First-principles data

Crystal; Symmetry; System; Method; Remark; Top optical phonon [cm-1]; lab value
Ca2AlTaO6; R-3; -; DFT (PBEsol); without LO-TO splitting; 850; -
titanium diselenide (TiSe2); P6_3mc; -0.8% isotropic strain within the (0001) plane; r²SCAN+D3(BJ); without LO-TO splitting; 325; -
La2Rh; R-3m; -; PET-OMat-S (machine-learned potential); without LO-TO splitting; 126; -
Pb4MgS3Se2; I4mm; keeping the Pb4CdS3Se2 lattice; PET-OMat-S (machine-learned potential); without LO-TO splitting; 265; -
ScZrRuCo; P4mm; -1.2% isotropic strain within the (100) plane; DFT (PBEsol); without LO-TO splitting; 317; -
Ag2Se; Cmcm; -; DFT (PBEsol); without LO-TO splitting; 228; -
BeCdZn2O4; R3m; -; DFT (PBEsol); without LO-TO splitting; 919; -
BeZnPbSiAs4; I-4; -; DFT (PBEsol); without LO-TO splitting; 477; -
Na2YInO4; P2/m; -; r²SCAN+D3(BJ); without LO-TO splitting; 530; -
Cu4TiTe4; I-42m; -0.75% [110] uniaxial strain; r2SCAN meta-GGA; without LO-TO splitting; 281; -
PtCdAgZn; P4mm; -; PET-MAD-S 1.6 (machine-learned potential); without LO-TO splitting; 187; -
ordered CsPbICl1.5Br0.5; Amm2; [100]–[001] shear strain: +3.6%; CAM-B3LYP; without LO-TO splitting; 214; -
Mg4RhAg; P4/mmm; -; WC; without LO-TO splitting; 346; -
Zr2AgAuZn2; P-6m2; -; HISS; without LO-TO splitting; 241; -
Rb2YScS4; P2/m; -; DFT (PBEsol); without LO-TO splitting; 294; -
PtNi5; P-6m2; -1.5% isotropic strain within the (0001) plane; r2SCAN meta-GGA; "doubtful: the run may have ended in a false, metastable or unconverged electronic or spin state; without LO-TO splitting"; 267; -
germanium oxide (GeO2); Ima2; -2% [100] uniaxial strain; DFT (PBEsol); without LO-TO splitting; 970; unstrained GeO2 (rutile, P42/mnm): highest zone-centre phonon 870 cm⁻¹ (B2g Raman)
WFe2; Fd-3m; -; DFT (PBEsol); without LO-TO splitting; 365; -
AlNiP; P-6m2; -; SevenNet-0 (machine-learned potential); without LO-TO splitting; 374; -
ordered Al0.8Ga0.2N; Immm; -; SevenNet-0 (machine-learned potential); without LO-TO splitting; 785; -
Sr2AuN; R-3m; -; PET-MAD-S 1.6 (machine-learned potential); without LO-TO splitting; 349; -
copper metasilicate (CuSiO3); Pmma; -0.5% isotropic strain within the (001) plane; rVV10; "not the ground state; without LO-TO splitting"; 1019; -
TaV2SiC4; P3m1; ε_biax = +2% in the (10-10) plane, all other strains zero; PET-OMat-S (machine-learned potential); without LO-TO splitting; 686; -
L12 TiIr3; -; P = 20 GPa; HSE06 hybrid DFT; without LO-TO splitting; 242; -